Simulation summary

formula	space group	case	method	remark	result
Ta at the Σ3(111)[11̄0] coherent twin boundary in fcc Cu	-	substitutional at Cu site, 3.01 solute atoms/nm²	r2SCAN + Landauer transport	this method missed its lab check on pure metals' clean boundaries; the solute hardly binds there; the solute's site lies off the boundary plane; may not be converged	specific resistance added to the clean boundary's 0.75 fΩ m²; specific resistance 0.775 fΩ m²; mean electron reflection probability 46.4 %; Landauer conductance per area 0.5984 ×10¹⁵ S/m²
CoPdP	P4/nmm	r2SCAN structure	r2SCAN + Boltzmann transport with a constant mean free path	not checked against measurements	transverse orbital magnetoresistance Δρ/ρ (averaged over three axes, with field times mean free path at 100 T nm) 2.2 %; transverse orbital magnetoresistance Δρ/ρ (averaged over three axes, with field times mean free path at 1000 T nm) 74 %; longitudinal orbital magnetoresistance Δρ/ρ (averaged over three axes, with field times mean free path at 100 T nm) 1.8 %; longitudinal orbital magnetoresistance Δρ/ρ (averaged over three axes, with field times mean free path at 1000 T nm) 49 %
one Al atom adsorbed on the Ta-terminated side of a clean θ-TaN(0001) slab	-	-	RPBE	the same calculation in r2SCAN+rVV10 missed its lab check on metal adatoms	adsorption energy from the free atom (negative if bound) -3.454 eV
baddeleyite-type HfO₂	-	fluorine–fluorine defect pair (F_O–Fᵢ), q = -1, S = 1/2, 3-fold coordinated O site with a mean Hf–O distance of 2.08 Å, approximate C1 symmetry	PBEsol on HSE06 geometries	-	net spin on all the F atoms 0.01 electrons; net spin on all the Hf atoms 0.64 electrons; net spin on all the O atoms 0.35 electrons
gas-phase dissociative electron attachment e⁻ + MoO2Cl2(NMe3) → MoO2Cl(NMe3) + Cl⁻	-	-	PBE0-D3(BJ)//ωB97X-D3(BJ)	not checked against measurements	thermochemical threshold energy at 0 K -0.23 eV
organosilicate glass (SiCOH) with two methyl groups to three Si (modelled as Si27C18O45H54)	-	one Cl2 molecule	transition-state theory on rev-vdW-DF2 on r2SCAN+rVV10 geometries	not checked against measurements; the glass is a bond-switching model; may hold only below about 10^5 Pa; for the intact gas, which may also react with the glass; uncertain by an order of magnitude or more; a real film may be far more permeable; in some cells a lower path may be missing, or the top is approximate, as no saddle converged, or what the saddle joins is unconfirmed	log10 of the permeability in mol/(m s Pa) (dilute gas, 25 °C, median over 5 cells) -23.5
zinc blende Al0.67Sc0.33N with In on 12.5% of the cation sites	-	stress-free, one quasi-random Al26Sc16In6N48 cell	PBEsol	not checked against measurements	lattice constant a 4.604 Å
clean ruthenium (0001) surface	-	reaction SiMe2Cl2 → SiC2H6* + Cl* + Cl* (SiMe2Cl2 = dichlorodimethylsilane), slab cell with a surface area of 1.01 nm²	r2SCAN+rVV10	this method missed its lab check on barriers	activation barrier (from the adsorbed state) 0.49 eV; transition-state energy (relative to the separated reactants) -0.42 eV
acid hydrolysis of the Si–C bond in Si(CH₂SiH₃)F₂-CH₂SiH₃ (a cluster model of SiC or SiCO) by H₃O⁺ in aqueous solution	-	microsolvated by 3 additional H2O, c(etchant) = 1 mol/L, direct path without an adduct	LC-ωPBE-D3(BJ)/SMD//B3LYP-D4	this method missed its lab check; probably too high, as the hydronium must stay beside the bond	Gibbs energy of the reactant complex relative to the separated reactants (25 °C) 37.0 kJ/mol; Gibbs energy of the first transition state relative to the separated reactants (H transfer, 25 °C) 192.4 kJ/mol; Gibbs energy of the intermediate relative to the separated reactants (with the bond whole, 25 °C) 190.8 kJ/mol; Gibbs energy of the second transition state relative to the separated reactants (Si-O forms, Si-C breaks and H transfer, 25 °C) 200.1 kJ/mol; Gibbs energy of the product complex relative to the separated reactants (25 °C) -31.1 kJ/mol
pristine W(110) compared with an amorphous Si₃N₄ surface carrying 4.3 NH₂ and 4.3 NH groups per nm²	-	initial uptake of (tert-butylimido)tris(dimethylamido)tantalum after the inhibitor aniline (100 Pa; a full layer wherever it stays), precursor supplied at 10 Pa	transition-state theory on r2SCAN+rVV10 (no better than guessing on published processes)	this method missed its lab check on sticking probabilities; first steps on ideal surfaces, not a film's selectivity; one patch of a glass that a learned potential made; the slab has a lower form; this approach missed its lab check on selectivity; uptake on W(110) is rough	log10 of the uptake rate on W(110) over that on Si3N4 (150 °C) -0.7; log10 of the uptake rate on W(110) over that on Si3N4 (250 °C) -1.0; log10 of the uptake rate on W(110) over that on Si3N4 (350 °C) -1.2
single Ni dopant replacing a host atom 4.0 Å under the Rh(110) surface	-	-	rev-vdW-DF2	this method missed its lab check on pure metals	substitution energy (Ni taken from ferromagnetic solid Ni, Rh returned to solid Rh) 0.17 eV; segregation energy (from the like site 5.2 Å deep, negative if this site is favored) 0.01 eV
gas-phase reaction Zn(NH2)2 → Zn(NH2) + NH2	-	-	a collision-limit estimate on CCSD(T)//PBE0-D3(BJ)	not checked against measurements	log10 of an upper bound on the high-pressure rate constant in s⁻¹ (200 °C) -22.6; log10 of an upper bound on the high-pressure rate constant in s⁻¹ (300 °C) -15.6; log10 of an upper bound on the high-pressure rate constant in s⁻¹ (400 °C) -10.6
Ge-doped rutile TiO₂ (5 Ge replacing Ti in 8 formula units)	-	one quasi-random cell, stress-free, space group Immm	DD-PBE0 on r2SCAN+rVV10 geometries	not checked against measurements	calculated band gap 3.44 eV
bare a-InGaZnO₄	-	surface In atom (bonded to 5 O; 3.6 Å below the adsorbate-free surface's top heavy atom) beside reacted (3-dimethylaminopropyl)dimethylindium (split into C6H15InN (on O) and CH3 (on In)), adsorbed at an areal density of 0.86/nm²	HSE06 ΔSCF on r2SCAN+rVV10 geometries	its lab check passed, but had no case like this; one small patch, and a learned potential made the glass; other products may be lower	core-level In 3d5/2 binding-energy shift (relative to the substrate's own line) 0.00 eV
N adsorbed on the Co/Si-terminated CoSi(100) surface with 15.4 preadsorbed Si atoms per nm²	-	lateral cell area: 1.17 nm²	rev-vdW-DF2	the surface itself rearranges	shortest bond from adsorbate N to surface Si 1.77 Å
reaction star-C4* → CCC* + C* on Si-terminated tetragonal WSi2(112)	-	star-C4: three bare carbon atoms around a fourth	harmonic transition-state theory on r2SCAN+rVV10//rev-vdW-DF2	the same calculation in rev-vdW-DF2 missed its lab check on barriers; the surface itself rearranges	log10 of the forward rate constant in s⁻¹ (200 °C) 7.3; log10 of the forward rate constant in s⁻¹ (300 °C) 8.5; log10 of the forward rate constant in s⁻¹ (400 °C) 9.3; log10 of the backward rate constant in s⁻¹ (300 °C, per site at unit coverages) 2.8
amorphous Ga2O3	-	Ga atom (with a share of the trapped electrons; neighbours O at 1.95, 1.97 and 1.98 Å; nearest metal Ga at 2.46 Å; 2.45 Å from the defect) at an O vacancy holding one H (charge -1; as H on metal; the missing O was bonded to 3 Ga; nearest metals Ga at 1.7 Å, Ga at 1.8 Å, Ga at 2.5 Å, Ga at 3.0 Å and Ga at 3.7 Å)	HSE06 on r2SCAN geometries	such values missed their lab check; a learned potential made the glass; metals trap two of the electrons, and in HSE06 such forms are almost never as stable as charge +1	quadrupole coupling C_Q of ⁷¹Ga 25.7 MHz; field-gradient asymmetry η 0.38
neutral B atom interacting with a neutral Sb atom in vacuum	-	lowest-energy state found, separate α and β spatial orbitals	scalar-relativistic r2SCAN	spin-contaminated, so the true ground state's may differ	net number of unpaired spins (0.125 Å apart) 0.00
gas-phase reaction IrCp(CO)(NH3) → IrCp(CO) + NH3	-	-	PBE0-D3(BJ)	-	Ir-N distance to the leaving ligand in the reactant 2.123 Å; total Wiberg-Mayer bond order to the leaving ligand 0.44; relaxed force constant of the bond that breaks 180 N/m; Bader charge on the leaving ligand in the reactant 0.20 e; electronic dissociation energy to unrelaxed fragments 181 kJ/mol
antipolar orthorhombic (Pbca) HfO2 with Sr on 3.12% of the cation sites and compensating vacancies on 1.56% of the O sites	-	clamped to the polar phase's (111) plane at -2% biaxial strain, in its own lowest orientation, one quasi-random Hf31SrO63 cell	HSE06 on r2SCAN+rVV10 geometries	not checked against measurements	calculated band gap (counting any defect levels) 5.72 eV
oxidation of the Ge–Ge bond in the germanium cluster model Ge(GeH₃)F₂–GeH₃ by peracetic acid in aqueous solution	-	3 extra explicit H2O, [etchant] = 1 M, multistep oxidation pathway	ωB97M-V/C-PCM//B3LYP-D4	this method missed its lab check	Gibbs energy of the reactant complex relative to the separated reactants (25 °C) 21.1 kJ/mol; Gibbs energy of the intermediate relative to the separated reactants (adduct, 25 °C) 53.5 kJ/mol; Gibbs energy of the second transition state relative to the separated reactants (Ge-O forms, Ge-Ge breaks and O-O breaks, 25 °C) 122.4 kJ/mol; Gibbs energy of the product complex relative to the separated reactants (25 °C) -343.1 kJ/mol
elementary step SiI₂CH₂CHCH₂* → SiICH₂CHCH₂* + I* on the Ni-terminated (100) surface of δ-Ni₂Si (axes b < a < c)	-	-	r2SCAN+rVV10//rev-vdW-DF2	the same calculation in rev-vdW-DF2 missed its lab check	activation barrier from the adsorbed reactant 0.01 eV
an O vacancy near the interface of amorphous HfO2 on amorphous In2O3	-	6.5 Å into the amorphous In2O3 from interface 1, total charge +2, reaction: H in the O vacancy + H on a nearby anion → the vacancy + H2	r2SCAN + harmonic transition-state theory	one path at one site in one model; the reactants have a lower arrangement; only H's modes are counted; no tunnelling; not checked against measurements	kinetic isotope effect on the forward rate, hydrogen over deuterium (at 125 °C) 2.9; kinetic isotope effect on the forward rate, hydrogen over deuterium (at 400 °C) 2.1
bare W(110)	-	MoCl5 adsorbed on a full inhibitor layer of butyltrihydroxysilane (bound by Si(nBu)(OH)3 → SiC4H11O3* + ½ H2; 5.4 per nm²), 1.48 nm² cell, gas at 10 Pa	transition-state theory on r2SCAN+rVV10	not checked against measurements; each molecule is taken to wait as the bound ion; the adsorbed precursor is ionized, so this holds only at about one per cell; with estimated vibrations	log10 of the equilibrium fractional coverage by the intact molecule, ignoring reactions (400 °C) -0.2
hexagonal CdSe	-	substitutional antimony on the selenium site (Sb_Se), chemical potentials referenced to the elemental phases	HSE06	not checked against measurements	formation energy with Fermi level in mid gap 2.66 eV; most stable charge with Fermi level in mid gap 0.00 e; formation energy with Fermi level at valence band top (charge +3) 1.74 eV; formation energy with Fermi level at valence band top (charge 0) 2.66 eV; formation energy with Fermi level at valence band top (charge -1) 3.57 eV
sublimation 1/2 Ir2(cod)2(OEt)2(s) → IrC10H17O(g)	-	molecular crystal, sp. gr. P2/c, Z(primitive) = 2	r2SCAN-D4//rev-vdW-DF2	the same calculation in rev-vdW-DF2 missed its lab check on differences between like compounds	static sublimation energy (no vibrations) 214.2 kJ/mol; sublimation enthalpy at 298 K (estimated as the static energy minus 2RT) 209.3 kJ/mol
silanol-terminated SiO₂ (α-cristobalite, (101) face) with 4.9 single ≡Si–OH sites per nm²	-	O atom (in C13H17HfO4; bonded to C and Hf; accepting an H bond from O) of the adsorbed product of the step O-Hf(MeCp)2(OMe)* + O3 → O-Hf(MeCp)(OMe)(MeCpO3)* (earlier: Hf(MeCp)2Me(OMe) binds at O-H and loses Me as CH4), adsorbed at an areal density of 0.61/nm²	PBEsol ΔSCF on r2SCAN+rVV10 geometries	its lab check passed, but had no case like this; the product may have lower forms	core-level O 1s binding energy (from the vacuum level of the adsorbate-free surface, calibrated to one measured line) 537.59 eV; core-level O 1s binding-energy shift (relative to the substrate's own line) -0.35 eV
OH-covered Cu₂O(100) (5.6 bridging OH per nm²), a model for native Cu oxide	-	bis(cyclopentadienyl)ruthenium adsorbed, slab cell with a surface area of 1.43 nm²	transition-state theory on HSE06-D3(BJ)//r2SCAN+rVV10	not checked against measurements	Arrhenius activation energy of molecular desorption (250 °C) 0.83 eV; log10 of the rate constant of molecular desorption in s⁻¹ (150 °C) 6.4; log10 of the rate constant of molecular desorption in s⁻¹ (250 °C) 8.3; log10 of the rate constant of molecular desorption in s⁻¹ (350 °C) 9.6; log10 of the rate constant of molecular desorption in s⁻¹ (450 °C) 10.5
rutile TiO₂ codoped with 2 Sc_Ti and 2 Cl_O per 8 f.u.	-	lowest arrangement found, stress-free, space group Imma	HSE06 on r2SCAN+rVV10 geometries	not checked against measurements	calculated band gap 3.66 eV
amorphous indium zinc oxide with an atomic In:Zn ratio of 1:3	-	O atom (bonded to 1 In and 3 Zn; 3.27 Å from the defect) at interstitial H (charge +1; as a hydroxyl; nearest metals Zn at 2.5 Å, Zn at 2.5 Å, Zn at 2.5 Å, Zn at 2.6 Å and Zn at 2.7 Å)	HSE06 on r2SCAN geometries	such values missed their lab check; a learned potential made the glass	quadrupole coupling C_Q of ¹⁷O -2.49 MHz
gas-phase electron-impact dissociative ionization GaH₃(PH₃) + e⁻ → GaH₃⁺ (weakly bound complex) + PH₃ + 2e⁻	-	-	PBE0-D3(BJ)//ωB97X-D3(BJ)	not checked against measurements	thermochemical threshold energy at 0 K 10.63 eV
a-Al₂O₃ slab with 7.2 surface OH per nm²	-	reaction O-H* + Mo(NtBu)2(NMe2)2 → O-Mo(NtBu)2(NMe2)* + HNMe2 (Mo(NtBu)2(NMe2)2 = bis(tert-butylimido)bis(dimethylamido)molybdenum) at a full inhibitor layer of acetylacetone (enol) (bound by Hacac + OH* → C5H7O2* + H2O; 3.6 per nm²), less one molecule per cell,, slab cell with a surface area of 1.11 nm²	optB88-vdW//r2SCAN+rVV10	not checked against measurements; one patch of a glass that a learned potential made; the slab has a lower form	reaction energy (from the separated reactants to the adsorbed products) 0.01 eV; reaction energy (from the separated reactants to the separated products) 0.34 eV